First-principles data

We ran SevenNet-0 (machine-learned potential) on RuRhAl2 (P4/mmm) and found that its formation energy is -0.9 eV per atom. We ran r2SCAN+D3(BJ)-ATM on a 2D sheet of ordered TiSnS2Te1.5Se0.5 and found that its formation energy is -0.7 eV per atom.